[r2SCAN meta-GGA] tetragonal FeNi3 (#139): minimum Fe–Ni interatomic distance = 2.48 Å, minimum Ni–Ni interatomic distance = 2.48 Å
[r2SCAN meta-GGA] rhombohedral AsPY2 (#166): minimum Y–P interatomic distance = 2.85 Å, minimum Y–As interatomic distance = 2.90 Å